Simulation summary

r2SCAN predicts that Ti6BSe2 (No. 189) has an imaginary part of the interband dielectric function at 3 eV of 15 and an imaginary part of the interband dielectric function at 5 eV of 8.2.

r2SCAN gives Ba2Zn3Al5 (No. 115) an average QTAIM atomic volume of Ba of 26.5 Å³, an average QTAIM atomic volume of Zn of 22.3 Å³ and an average QTAIM atomic volume of Al of 21.5 Å³.

r2SCAN gives Li2BaHfS4 (No. 121) a closest Hf–S contact distance of 2.39 angstrom, a closest Li–S contact distance of 2.54 angstrom and a closest Ba–S contact distance of 3.19 angstrom.

r2SCAN predicts that Ca5Pt3 (No. 193) has a ρλ product along the least favorable axis of 72.4 ×10⁻¹⁶ Ω m².